Formula & Space group & Method & Bulk modulus K [GPa] \\
\hline
tetragonal Al2RuSc3 & P4/mmm & r2SCAN & 101 \\
tetragonal MnBiO4 & I41/amd & r²SCAN+U & 117 \\
monoclinic Pt2Sc & C2/m & r2SCAN & 184 \\
rhombohedral Sn4Ti6Sc & R-3m & r2SCAN & 102 \\
tetragonal Pt5Fe & P4/mmm & r2SCAN & 247 \\
tetragonal potassium orthovanadate (K3VO4) & I-42m & r2SCAN & 38 \\
RhPdPt6 & P4/mmm & r2SCAN & 248 \\
C12H10Cl2N2 & P-1 & r²SCAN+rVV10 & 13 \\